formula, symmetry, functional, remark, total (electronic + ionic) dielectric constant
Sc2WN4, #70, r2SCAN+D3(BJ), doubtful, 33